{"compound": "NpOBr4", "space_group": "#87", "method": "r2SCAN+rVV10", "distance to the next valence band of its spin [eV]": 0.09}